Calculated properties

With PBEsol on r2SCAN+rVV10 geometries, we obtain for a free-standing (001) slab of tetragonal (P42/nmc) Hf0.5Zr0.5O2 with 6 cation layers (orientation referred to a 3.6 Å × 3.6 Å × 5.2 Å cell, cation planes alternately Hf and Zr, peroxide formed by adding 1 O per 26 Å² to each face) (remark: not checked against measurements; it may have no barrier to the lower form; only metastable) a γ_surf (mean of both faces, relative to the crystal and free O2 at 0 K) of 1.33 J/m2, a relative energy ΔE taking the bulk m-phase (P21/c) and isolated O2 at 0 K as zero of 462.4 meV per cation and an absolute difference in E_vac between the top and bottom surfaces of 0.00 eV.